Computed values

compound & space group & system & method & birefringence at 2000 nm \\
\hline
CsYHgTe3 & Cmcm & gap: own, wavelength: 2000, thickness: 500 & r2SCAN+rVV10 & 0.311 \\